First-principles data

With PET-OMat-S (machine-learned potential), we obtain for InGaSb2 (space group Pmn21) a formation energy per atom of -0.11 eV/atom.

Calculations on Cd3SSeTe (space group Imm2) with DFT-PBEsol (remark: doubtful: it includes the strain energy of another functional's geometry) yield a formation energy per atom of -0.49 eV/atom.

Calculations on NiAs-type CuSn (space group P6₃/mmc) with PET-OMAD-S (machine-learned potential) yield a formation energy per atom of -0.06 eV/atom.

With DFT-PBE, we obtain for Y3BiO4SeS (space group Amm2) (remark: doubtful: it includes the strain energy of another functional's geometry) a formation energy per atom of -2.53 eV/atom.

Calculations on PdPtTe₄ (space group P2₁/c) with DFT-PBE (remark: doubtful: it includes the strain energy of another functional's geometry) yield a formation energy per atom of -0.26 eV/atom.

With DFT (LDA), we obtain for WP (space group P6̄m2) (remark: doubtful: it includes the strain energy of another functional's geometry) a formation energy per atom of -0.52 eV/atom.

Calculations on Al₃As₂P (space group Cmc2₁) with RPBE yield a formation energy per atom of -0.56 eV/atom.

With DFT-PBE, we obtain for PdSe2 (space group Pa-3) (remark: doubtful: it includes the strain energy of another functional's geometry) a formation energy per atom of -0.19 eV/atom.

Calculations on ZrHfN₂ (space group P3m1) with DFT-PBE yield a formation energy per atom of -1.76 eV/atom.

With DFT-PBE, we obtain for TaPO₅ (space group P4/nmm) a formation energy per atom of -2.58 eV/atom.

With revPBE, we obtain for SnTiZr₂O₈ (space group I4̄m2) (remark: doubtful: it includes the strain energy of another functional's geometry) a formation energy per atom of -2.57 eV/atom.

With PET-OMat-S (machine-learned potential), we obtain for Ga₃AlN₄ (space group P4̄3m) a formation energy per atom of -0.75 eV/atom.

With optB88-vdW, we obtain for Al₄MoTi (space group C2/m) (remark: doubtful: it includes the strain energy of another functional's geometry) a formation energy per atom of -0.32 eV/atom.

Calculations on Cs₂SiCl₃F₃ (space group Fmm2) with DFT-r2SCAN yield a formation energy per atom of -2.59 eV/atom.

Calculations on Ge₁₈SnC₅ (space group P31m) with DFT-PBEsol yield a formation energy per atom of 0.48 eV/atom.

With PET-MAD-S 1.6 (machine-learned potential), we obtain for a freestanding sheet of ReMoS₄ (space group Cm) (layer number N = 1) (remark: doubtful: it includes the strain energy of another functional's geometry) a formation energy per atom of -0.68 eV/atom.